Calculated properties

Cs2AlGaS4 (C2), biaxially strained by -2.4% in the (001) plane / r²SCAN / cell volume per atom: 30 Å^3/atom
Hf2Si3C5 (R3m), +3% biaxial strain in the (0001) plane / PET-OMat-S (machine-learned potential) / cell volume per atom: 13 Å^3/atom
layered perovskite Sr2MoO4 / SevenNet-l3i5 (machine-learned potential) / cell volume per atom: 15 Å^3/atom
Sr2ZrFeO6 (Fm-3m) / LAK / cell volume per atom: 13 Å^3/atom